{"formula": "O-vacancy defect near the interface of an amorphous SiO2 film on amorphous InGaZnO4", "case": "depth in a-InGaZnO4 = 1.2 Å, relative to interface 2", "xc": "HISS", "remark": "one site in one model; a metastable level in HSE06; the glass itself may hold the carrier; an unsure charge correction; the same calculation in HSE06 missed its lab check", "transition level above valence band of amorphous InGaZnO4 (-1/-2) [eV]": 3.24}
{"formula": "missing O atom with S added, near the boundary of amorphous Al2O3 on amorphous InGaZnO4", "case": "depth in a-InGaZnO4 = 0.2 Å, relative to interface 1", "xc": "HSE06", "remark": "one site in one model; the glass itself may hold the carrier; includes a wider rearrangement of the stack; this method missed its lab check", "transition level above valence band of amorphous InGaZnO4 (+4/+2) [eV]": 2.18}
{"formula": "missing O atom with H added, near the boundary of amorphous HfO2 on amorphous InGaZnO4", "case": "depth in a-InGaZnO4 = 1.0 Å, relative to interface 1", "xc": "HSE06", "remark": "one site in one model; one charge is only metastable; the glass itself may hold the carrier; the passivant doesn't stay bonded at the defect; includes a wider rearrangement of the stack; its depth differs with its charge; this method missed its lab check", "transition level above valence band of amorphous InGaZnO4 (+3/+1) [eV]": 3.24}